First-principles data

| Formula | Symmetry | System | Functional | Remark | Average volume per atom [A^3/atom] |
|---|---|---|---|---|---|
| RbAsF6 | R-3 | - | PBE | doubtful | 18.6 |
| orthorhombic AgAlCuPt | #47 | under uniaxial strain of -0.5% in the [010] direction | PBEsol | - | 14.2 |
| trigonal MoS4W | #164 | - | rev-vdW-DF2 | - | 17.9 |
| tetragonal CNNbTi | #123 | - | MS2 | - | 10.5 |
| tetragonal InLiO | #123 | - | MACE-MPA-0 (machine-learned potential) | - | 13.6 |
| tetragonal CsF6Rb2Sc | #87 | - | PBEsol | - | 20.2 |
| Heusler compound CrRu2Si | - | - | r²SCAN | not the ground state | 12.8 |
| tetragonal Ge3Sn | #115 | - | PBEsol | - | 25.6 |